{"compound": "Y7Sb3Se6", "space_group": "P-31m", "method": "r2SCAN+rVV10", "remark": "without spin-orbit coupling", "computed energy gap [eV]": 0.1}
{"compound": "copper hafnium oxide (Cu2HfO3)", "space_group": "Cm", "system": "(13-1)-oriented surface", "method": "r²SCAN", "surface formation energy [J m-2]": 0.9}
{"compound": "manganese cobalt germanide (MnCoGe2)", "space_group": "P21", "system": "(10-1)-oriented surface", "method": "r²SCAN", "workfunction [eV]": 4.7}
{"compound": "Ni3Pt2", "space_group": "P4mm", "method": "r²SCAN", "V/N [Å^3/atom]": 13}
{"compound": "intermetallic TiIrGa5", "space_group": "P4/mmm", "method": "r²SCAN", "ρ_calc [g cm⁻³]": 8.64, "signed distance to the hull of all other phases (positive above) [meV/atom]": 43, "energy of cohesion [eV atom⁻¹]": 4.12, "DOS at the Fermi level [per eV per atom]": 0.39}
{"compound": "Mg2InO2(BO3)", "space_group": "Pbam", "method": "HSE", "computed energy gap [eV]": 5.2}
{"compound": "copper titanium tantalum oxide (CuTiTaO5)", "space_group": "Pnma", "method": "r²SCAN", "total magnetic moment per atom [μB/atom]": 0.0}
{"compound": "Ba2LuHO3 (001)", "space_group": "P4/nmm", "method": "r2SCAN+rVV10", "surface formation energy [J m-2]": 0.4}